formula, space group, system, theory, remark, result
Bi2FeAlO6, "R-3, rhombohedral", "substitutional Cd impurity at the Fe site (CdFe), 1 in 4", PBE0, not the ground state, calculated maximum gap around the Fermi energy 2.878 eV; calculated energy separation between the highest filled and lowest empty states 0.000 eV; total spin moment m_s of the cell 14 μ_B; largest atomic spin magnetic moment 4.106 μ_B
Pd5Au2Cu, "I4/mmm, tetragonal", -, EAM (force field), -, K_0 176 GPa
V3B2, "P4/mbm, tetragonal", "substitutional Sn impurity at the vanadium site (Sn_V) (12-fold site), 1 in 18", DFT (r2SCAN), -, density of states within about 0.4 eV of the Fermi energy 0.377 states/eV per atom
MoWS2Te2, P-6m2, "Bi substituting for Mo, 1 in 4", SevenNet-l3i5 (machine-learned potential), doubtful: it includes the strain energy of another functional's geometry, substitution energy E_sub 3.0 eV